DFT results

diamond cubic Si (No. 227), molybdenum interstitial defect, charge +1, spin 1/2, about C3v symmetry, nucleus: Si with 4 Si at 2.34 to 2.46 Å and 1 Mo at 2.44 Å, 2.44 Å from the atom with the most spin, mean of 3 alike | r²SCAN on HSE06 geometries (remark: sensitive to the k-mesh) | net unpaired spin inside the atomic Voronoi polyhedron: 0.022 electrons